First-principles data

LAK on r2SCAN geometries gives a Ga atom (neighbours O at 1.83, 1.84 and 1.97 Å; H at 1.61 Å; nearest metal Zn at 2.93 Å; 1.61 Å from the defect) at an O vacancy holding one H (charge 0; as H on metal; the missing O was bonded to 1 In, 1 Ga and 2 Zn; nearest metals Ga at 1.8 Å, Zn at 2.3 Å, In at 2.5 Å, Zn at 2.5 Å and Ga at 3.4 Å) in amorphous mixed oxide of indium, gallium and zinc in the atomic proportions 1:1:2 (remark: a learned potential made the glass; this form is never the stable one in HSE06) a Ns↑ − Ns↓ in the atom's PAW sphere of 0.020 electrons, a p-electron spin moment of the atom within its PAW sphere of 0.026 electrons and a d contribution to the atomic spin moment inside the PAW sphere of 0.003 electrons.